Calculated properties

Mn4HgGaC2 [P-6m2] | DFT (PBEsol) | net spin moment 0.97 Bohr magnetons per atom
Ti2TaNbCo12 [P4/mmm], +1.6% uniaxial strain along [100], other dimensions held | r2SCAN meta-GGA | average DOS within approximately ±0.4 eV of the Fermi level 1.034 states/eV per atom | strain-induced change in total energy 3.070 meV per atom | σ (uniaxial, tension positive) 5.790 GPa
GeSi2 [P-3m1], +2.4% biaxial strain in the (0001) plane, other dimensions held | HSE06 hybrid DFT | calculated band gap 0.78 eV
RuCo [Pmma] | DFT (PBEsol) | calculated band gap 0.00 eV
Rb2MgMnF6 [P4/mmm] | DSH (remark: not the ground state) | net spin moment 0.50 Bohr magnetons per atom
Mn2NiZnC [P4/mmm] | PET-OMat-S (machine-learned potential) (remark: without LO-TO splitting) | highest Γ-point phonon frequency 675 1/cm
CdZrN2 [I41/amd], +0.5% uniaxial strain along [001] | r2SCAN meta-GGA | strain-induced change in total energy 0.086 meV per atom | σ (uniaxial, tension positive) 0.589 GPa
MgCd3ZnS3Se2 [P1], P1 order with 47% unlike pairs | SevenNet-0 (machine-learned potential) | atomic volume 25.6 Å^3/atom